HfMo2N3 in C2/m, C2/m order with 50% unlike pairs by PET-MAD-S 1.6 (machine-learned potential) => configurational energy relative to the ordered C2/m structure containing 33% unlike pairs -32.11 meV atom⁻¹
C$_{3}$Hf$_{8}$N$_{3}$ in No. 8, Cm atomic arrangement with 50% mixed pairs by MS2 (remark: doubtful: it includes the strain energy of another functional's geometry) => configurational energy relative to the ordered C2/m structure containing 33% unlike pairs -8.180 meV atom⁻¹